Simulation summary

When a neutral N vacancy in ThNiSbN (P4/nmm) (N-rich) is calculated with DFT (r2SCAN), the E_form is 2.55 eV. We ran DFT (LDA) on a neutral oxygen vacancy defect (VO) in Ac8(AsO3)7(AsO4) (P1) (O-rich chemical potentials) and found that its E_form is 2.29 eV. We ran DFT (r2SCAN) on a neutral Cd vacancy in Sr2CdAs2 (Cmc21) (Cd-rich) and found that its E_form is 2.29 eV. We ran DFT (r2SCAN) on a neutral O vacancy in Ag2MoO4 (Fd-3m) (O-rich) and found that its E_form is 3.38 eV. When a neutral oxygen vacancy defect (VO) in Dion–Jacobson layered perovskite CsSr2Nb3O10 (O-rich chemical potentials) is calculated with DFT (r2SCAN), the E_form is 3.21 eV. When a neutral Se vacancy in BaGa2GeSe6 (P1) (Se-rich) is calculated with r2SCAN+rVV10, the E_form is 1.59 eV. We ran r2SCAN+U on a neutral oxygen vacancy defect (VO) in Mn2FeTaO6 (R3) (O-rich chemical potentials) and found that its E_form is 4.36 eV. When a neutral selenium vacancy defect (VSe) in NaCu3TiSe4 (P-43m) (Se-rich chemical potentials) is calculated with DFT (r2SCAN), the E_form is 3.65 eV. When a neutral O vacancy in Sr2GaTaO6 (I4/m) (O-rich) is calculated with DFT (r2SCAN), the E_form is 6.04 eV. When a neutral oxygen vacancy defect (VO) in NdGaO3 (Pnma) (O-rich chemical potentials) is calculated with DFT (r2SCAN), the E_form is 5.77 eV. We ran DFT (r2SCAN) on a neutral oxygen vacancy defect (VO) in LiLa2NbO6 (P2_1/c) (O-rich chemical potentials) and found that its E_form is 6.51 eV. When a neutral O vacancy in NaNi3O6 (C2/m) (O-rich) is calculated with r2SCAN+U, the E_form is 1.31 eV.